Computed values

[HSE06] 4H-silicon carbide in P6₃mc, no. 186, Mo on the C site, 4H structure, neutral defect, molybdenum relaxed away from the hexagonal carbon site, resembling an interstitial-vacancy complex (remark: from a small supercell, whose images affect the defect strongly): distance from Mo to Si (the 4th nearest Si among the neighbors of Mo and of its starting site) = 2.68 Å, stretching force constant between Mo and Si (the 4th nearest Si among the neighbors of Mo and of its starting site) = 0.9 eV/Å²